Simulation summary

HSE06 hybrid DFT gives C at an interstitial site near the interface between (1-100)-oriented 4H-SiC and its SiO2 overlayer (2.4 Å into the 4H-SiC from interface 1, bonded to 1 C + 2 Si at charge +2, bonded to 1 C + 3 Si at charge -2) (remark: one site in one model; its depth differs with its charge; this method missed its lab check; includes rebonding) a vertical (-2 → -1) level relative to the valence band maximum of 4H-SiC of 2.34 eV, a structural relaxation energy after vertical charging, q = -2 to q = -1 of 0.55 eV and a configuration coordinate displacement ΔQ for the -1/-2 transition of 5.8 amu^½ Å.